DFT-r2SCAN predicts that InGaZnO4 (R3m) with Ta on 6.25% of the Zn sites (7.7×10²⁰ cm⁻³) (crystal with Ga and Zn in separate layers, periodic array of neutral dopants, at the undoped r2SCAN lattice, site symmetry m, no spin-orbit coupling) (remark: not checked against measurements) has a shift of the valence band edge on doping (aligned at the host's cores) of -0.071 eV, a spectral weight kept by the valence band edge of 75 %, a share of the valence band edge on Ta of 0.1 %, a shift of the conduction band edge on doping (aligned at the host's cores) of -0.078 eV, a spectral weight kept by the conduction band edge of 99 % and a share of the conduction band edge on Ta of 0.4 %.
r2SCAN+rVV10//rev-vdW-DF2 gives the reaction Hf(NH2)F* → Hf(NH2)* + F* on Hf/N-terminated HfN(100) (remark: this method puts whole depositions too far uphill) a reaction energy (each species adsorbed separately) of 0.90 eV.